First-principles data

crystal	system	functional	remark	smallest bond length d(Zr–O) [Å]	length of the longest zirconium–oxygen bond [Å]	distance from surface Zr to the bonded Cl atom of the adsorbate [Å]
bare monoclinic-phase ZrO2 (001) substrate	surface Zr atom (bonded to 4 O, and to Cl of the adsorbate; 0.5 Å below the adsorbate-free surface's top heavy atom) beside reacted MoO2Cl2 (split into ClMoO2 (on O and Zr) and Cl (on Zr)), surface coverage 0.93 nm⁻²	r2SCAN+rVV10	the surface is metastable, as it has a lower form; other products may be lower	1.93	2.21	2.42